| crystal | symmetry | theory | density of states within about 0.4 eV of the Fermi level [states/eV per atom] | spin polarisation near the Fermi level [%] | largest spin moment on one atom [μB] |
|---|---|---|---|---|---|
| ordered NbW0.5Mo0.5O4 | C2/m | RPBE+U | 0.318 | -40.78 | 2.283 |